First-principles data

Formula	Symmetry	Case	Functional	Strain energy Es [meV/atom]	avg. in-plane stress (+ = tension) [GPa]
Mg₃O₄Zn	P6̄m2	-0.75% biaxial strain in the (0001) plane	PET-OMat-S (machine-learned potential)	0.962	-1.827